Computed values

Task: estimate the r2SCAN-D4//ωB97X-D3(BJ) result for the gas-phase dissociation SiH3O → Si(O)H2 + H (parent molecule: siloxy radical) (remark: not checked against measurements).
Answer: bond dissociation energy at 0 K 1.39 eV

Task: estimate the ωB97M-V//ωB97X-D3(BJ) result for the gas-phase dissociation GeCl3(acac) → GeCl2(acac) + Cl (acac: acetylacetonato) (remark: not checked against measurements).
Answer: bond dissociation energy at 0 K 3.43 eV

Q: What does PBE0-D3(BJ)//ωB97X-D3(BJ) give for the gas-phase dissociation MnMe(CO)2 → MnMe(CO) + CO (remark: not checked against measurements; a structure keeps a stray imaginary mode)?
A: The bond dissociation energy at 0 K is 0.69 eV.

Task: estimate the CCSD(T)//ωB97X-D3(BJ) result for the gas-phase dissociation CHCl=CHCl → CHClCCl + H (parent molecule: (Z)-1,2-dichloroethylene) (remark: not checked against measurements).
Answer: bond dissociation energy at 0 K 4.66 eV

Q: What does CCSD(T)//ωB97X-D3(BJ) give for the gas-phase dissociation SnMe2(SiH3) → SnMe2 + SiH3 (remark: not checked against measurements)?
A: The bond dissociation energy at 0 K is 1.60 eV.

Task: estimate the ωB97M-V//ωB97X-D3(BJ) result for the gas-phase dissociation InH3(PMe3) → InH2(PMe3) + H (remark: not checked against measurements).
Answer: bond dissociation energy at 0 K 3.15 eV

Q: What does r2SCAN-D4//ωB97X-D3(BJ) give for the reaction CFI(g) → CF(g) + I(g) (remark: not checked against measurements)?
A: The bond dissociation energy at 0 K is 2.10 eV.

Q: What does ωB97M-V//ωB97X-D3(BJ) give for the gas-phase dissociation GaMeCl2 → GaCl2 + CH3 (remark: not checked against measurements)?
A: The bond dissociation energy at 0 K is 3.21 eV.

Q: What does ωB97M-V//ωB97X-D3(BJ) give for the gas-phase dissociation In(NMe3) → In + NMe3 (remark: not checked against measurements)?
A: The bond dissociation energy at 0 K is 0.33 eV.

Q: What does r2SCAN-D4//ωB97X-D3(BJ) give for FeCl2(CO)3 → FeCl2(CO)2 + CO (gas phase) (remark: not checked against measurements; a ground state's spin is unsure)?
A: The bond dissociation energy at 0 K is 0.12 eV.

Q: What does PBE0-D3(BJ)//ωB97X-D3(BJ) give for the gas-phase dissociation BMe2(NHMe) → BMe2 + NHMe (remark: not checked against measurements)?
A: The bond dissociation energy at 0 K is 5.40 eV.

Task: estimate the ωB97M-V//ωB97X-D3(BJ) result for the gas-phase dissociation TaF4(NH2) → TaF3(NH2) + F (remark: not checked against measurements).
Answer: bond dissociation energy at 0 K 6.22 eV

Q: What does B2GP-PLYP-D3(BJ)//ωB97X-D3(BJ) give for the gas-phase dissociation Si(NEt2)(OMe)3 → Si(OMe)3 + NEt2 (remark: not checked against measurements)?
A: The bond dissociation energy at 0 K is 4.34 eV.

Task: estimate the CCSD(T)//ωB97X-D3(BJ) result for the gas-phase dissociation HCNH → HNC + H (parent molecule: iminomethyl radical) (remark: not checked against measurements).
Answer: bond dissociation energy at 0 K 1.34 eV

Q: What does CCSD(T)//ωB97X-D3(BJ) give for ZrF3(NH2) → ZrF3 + NH2 (gas phase) (remark: not checked against measurements)?
A: The bond dissociation energy at 0 K is 4.38 eV.

Task: estimate the ωB97M-V//ωB97X-D3(BJ) result for the gas-phase dissociation GaH3(NHMe2) → GaH2(NHMe2) + H (remark: not checked against measurements).
Answer: bond dissociation energy at 0 K 3.56 eV

Task: estimate the r2SCAN-D4//ωB97X-D3(BJ) result for the gas-phase dissociation SnMeCl3 → SnMeCl2 + Cl (remark: not checked against measurements).
Answer: bond dissociation energy at 0 K 3.70 eV

Q: What does ωB97M-V//ωB97X-D3(BJ) give for the gas-phase dissociation ZnEt(OSiMe3) → ZnEt + OSiMe3 (remark: not checked against measurements)?
A: The bond dissociation energy at 0 K is 4.54 eV.

Task: estimate the ωB97M-V//ωB97X-D3(BJ) result for C2H5I → CH2I + CH3 (gas phase) (parent molecule: iodoethane) (remark: not checked against measurements).
Answer: bond dissociation energy at 0 K 3.82 eV

Q: What does r2SCAN-D4//ωB97X-D3(BJ) give for the reaction TiF3(OH)(g) → TiF2(OH)(g) + F(g) (remark: not checked against measurements)?
A: The bond dissociation energy at 0 K is 6.02 eV.

Q: What does PBE0-D3(BJ)//ωB97X-D3(BJ) give for the gas-phase dissociation MoCpH2 → MoCpH + H (remark: not checked against measurements; a ground state's spin is unsure)?
A: The bond dissociation energy at 0 K is 2.72 eV.

Task: estimate the ωB97M-V//ωB97X-D3(BJ) result for the gas-phase dissociation CoCp(CO)(N2) → Co(CO)(N2) + Cp (remark: not checked against measurements; a ground state's spin is unsure).
Answer: bond dissociation energy at 0 K 2.94 eV

Q: What does CCSD(T)//ωB97X-D3(BJ) give for the gas-phase dissociation GaH2(NEtMe) → GaH2 + NEtMe (remark: not checked against measurements)?
A: The bond dissociation energy at 0 K is 3.55 eV.

Q: What does r2SCAN-D4//ωB97X-D3(BJ) give for the gas-phase dissociation SiHMeCl → SiMeCl + H (remark: not checked against measurements)?
A: The bond dissociation energy at 0 K is 2.66 eV.

Q: What does ωB97M-V//ωB97X-D3(BJ) give for the reaction CoHCl2(g) → CoHCl(g) + Cl(g) (remark: not checked against measurements)?
A: The bond dissociation energy at 0 K is 2.64 eV.

Task: estimate the PBE0-D3(BJ)//ωB97X-D3(BJ) result for the gas-phase dissociation Ti(CF3)(OMe)3 → Ti(OMe)3 + CF3 (remark: not checked against measurements).
Answer: bond dissociation energy at 0 K 2.47 eV

Q: What does r2SCAN-D4//ωB97X-D3(BJ) give for the reaction SbF2Cl(g) → SbF2(g) + Cl(g) (remark: not checked against measurements)?
A: The bond dissociation energy at 0 K is 3.66 eV.

Task: estimate the PBE0-D3(BJ)//ωB97X-D3(BJ) result for the gas-phase dissociation GaCl3(OH2) → GaCl3 + H2O (remark: not checked against measurements).
Answer: bond dissociation energy at 0 K 0.77 eV

Q: What does B2GP-PLYP-D3(BJ)//ωB97X-D3(BJ) give for the gas-phase dissociation BH2F → BH2 + F (remark: not checked against measurements)?
A: The bond dissociation energy at 0 K is 7.21 eV.

Q: What does r2SCAN-D4//ωB97X-D3(BJ) give for Rh(CO)(PH3) → Rh(CO) + PH3 (gas phase) (remark: not checked against measurements)?
A: The bond dissociation energy at 0 K is 1.51 eV.

Q: What does ωB97M-V//ωB97X-D3(BJ) give for the gas-phase dissociation W(SiMe3)F5 → WF5 + SiMe3 (remark: not checked against measurements)?
A: The bond dissociation energy at 0 K is 1.96 eV.

Q: What does B2GP-PLYP-D3(BJ)//ωB97X-D3(BJ) give for the gas-phase dissociation Rh(iPr-amd)(CO) → Rh(iPr-amd) + CO (iPr-amd: N,N'-diisopropylacetamidinato) (remark: not checked against measurements; a ground state's spin is unsure)?
A: The bond dissociation energy at 0 K is 2.70 eV.